Computed values

| Compound | Symmetry | Case | Method | Remark | Result |
|---|---|---|---|---|---|
| SrSc3(BO3)4 | R32 | - | r²SCAN | - | electrons per atom (filled shells, Sc 3d) 1.1; band centre from the Fermi level (filled shells, Sc 3d) -3.08 eV; electrons per atom (filled shells, B 2p) 1.0; band centre from the Fermi level (filled shells, B 2p) -4.24 eV; electrons per atom (filled shells, O 2p) 4.9; band centre from the Fermi level (filled shells, O 2p) -2.59 eV |
| YPd12Bi3 | No. 123 | - | r²SCAN | - | states at the Fermi level 0.51 per eV per atom |
| PrOs4B4 | No. 86 | - | r²SCAN | metallic, and in good metals electrons carry most of the heat | bulk over shear modulus 2.30; longitudinal sound speed 5.61 km/s; transverse sound speed 2.94 km/s; mean sound speed 3.29 km/s; Debye temperature 419 K; minimum lattice thermal conductivity 1.2 W/(m K) |
| Cu2Au5Ga | No. 139 | - | r²SCAN | - | reflectance (450 nm) 58 %; reflectance (550 nm) 61 %; reflectance (633 nm) 71 %; reflectance (650 nm) 73 % |
| Rb2OsO2F4 | No. 12 | - | r²SCAN shifted to the HSE06 gap | - | onset of direct absorption at 1 per μm 3.39 eV; calculated onset above band gap 0.20 eV; onset of direct absorption at 10 per μm 5.65 eV; direct absorption at 589 nm 0.00 per μm; efficiency of an ideal solar cell 0.5 μm thick by direct absorption 1.2 % |
| K4Ac3PuS8 | No. 166 | - | r²SCAN+rVV10 | - | mean Bader basin volume (K) 21.7 Å³; mean Bader basin volume (Ac) 25.0 Å³; mean Bader basin volume (Pu) 21.6 Å³; mean Bader basin volume (S) 36.6 Å³ |
| CsRb2Bi2Cl9 | P-3m1 | - | r²SCAN shifted to the HSE06 gap + spin-orbit coupling | - | onset of direct absorption at 1 per μm 2.85 eV; calculated onset above band gap 0.16 eV; onset of direct absorption at 10 per μm 3.10 eV; direct absorption at 589 nm 0.00 per μm; efficiency of an ideal solar cell 0.5 μm thick by direct absorption 6.0 % |
| Cs3Na2CuAs2 | No. 194 | - | r²SCAN+rVV10 | - | volume 34.0 Å³/atom |
| As2Se3 | P-1 | - | r²SCAN+rVV10 | - | elastic constant (C11) 45.4 GPa; elastic constant (C12) 18.2 GPa; elastic constant (C13) 3.4 GPa; elastic constant (C22) 25.6 GPa; elastic constant (C23) 6.0 GPa; elastic constant (C33) 28.5 GPa |
| Pd3Ga2S2 | No. 166 | - | r²SCAN | - | shear modulus 28.5 GPa; Young's modulus 76.8 GPa; Poisson ratio 0.35; density 7.27 g/cm³; hydrostatic bulk modulus 84.6 GPa; universal anisotropy index 0.79 |
| Ba3SrPd | No. 221 | - | r²SCAN | - | states at the Fermi level 0.77 per eV per atom |
| TiTa2Mo | No. 123 | - | r²SCAN | - | permittivity at 633 nm (ε1) -2.5; permittivity at 633 nm (ε2) 20 |
| VNi3Zn2 | No. 123 | - | r²SCAN | - | plasma frequency 5.08 eV; rms Fermi velocity 4.42 ×10⁵ m/s; resistivity times mean free path 9.22 ×10⁻¹⁶ Ω m²; lowest plasma frequency 5.02 eV; highest plasma frequency 5.20 eV; resistivity times mean free path along best axis 8.96 ×10⁻¹⁶ Ω m² |
| TmPdGa | No. 62 | - | r²SCAN | - | plasma frequency 4.22 eV; rms Fermi velocity 5.06 ×10⁵ m/s; resistivity times mean free path 14.7 ×10⁻¹⁶ Ω m²; lowest plasma frequency 3.35 eV; highest plasma frequency 4.68 eV; resistivity times mean free path along best axis 11.9 ×10⁻¹⁶ Ω m² |
| FeCo2SnN | No. 123 | 119Sn Mössbauer spectrum | r²SCAN | - | isomer shift against CaSnO3 or SnO2 (Sn) 1.41 mm/s; quadrupole splitting (Sn) -0.19 mm/s; field gradient Vzz (Sn) 2.32 ×10²¹ V/m²; field gradient's asymmetry (Sn) 0.00 |
| Sc4MgAgAl2 | R-3m | - | r²SCAN | - | calculated band gap 0.00 eV |
| K8As2Po | Immm | - | r²SCAN+rVV10 | - | energy above hull 1 meV/atom; cohesive energy 2.08 eV/atom; density 2.82 g/cm³; formation energy with spin-orbit coupling -0.612 eV/atom |
| Hf2TiNbC4 | No. 10 | - | r²SCAN | - | plasma frequency 5.27 eV; rms Fermi velocity 7.78 ×10⁵ m/s; resistivity times mean free path 13.9 ×10⁻¹⁶ Ω m²; lowest plasma frequency 5.24 eV; highest plasma frequency 5.30 eV; resistivity times mean free path along best axis 13.7 ×10⁻¹⁶ Ω m² |
| HfAu4 | No. 87 | - | r²SCAN | - | nearest neighbours (Au–Au) 2.85 Å; nearest neighbours (Hf–Au) 2.90 Å |
| LaAu2Bi | No. 194 | - | r²SCAN+rVV10 | - | interband ε2 (3 eV) 14; interband ε2 (5 eV) 7.3 |
| MgIrGa2 | No. 63 | - | r²SCAN | - | elastic constant (C11) 113 GPa; elastic constant (C12) 79.3 GPa; elastic constant (C13) 105 GPa; elastic constant (C22) 177 GPa; elastic constant (C23) 75.8 GPa; elastic constant (C33) 142 GPa |
| Ni2RhZn | I4/mmm | - | r²SCAN | - | field gradient Vzz (Ni) -1.24 ×10²¹ V/m²; field gradient's asymmetry (Ni) 0.00; quadrupole coupling size (Ni) 4.86 MHz; highest NQR line (Ni) 2.43 MHz; field gradient Vzz (Rh) -2.23 ×10²¹ V/m²; field gradient's asymmetry (Rh) 0.00 |
| Li3Bi2ScS6 | No. 12 | - | r²SCAN | - | energy above hull 15 meV/atom; cohesive energy 3.81 eV/atom; density 4.58 g/cm³; formation energy with spin-orbit coupling -1.164 eV/atom |
| BiCo3O8 | No. 4 | - | HSE | - | calculated band gap 2.06 eV |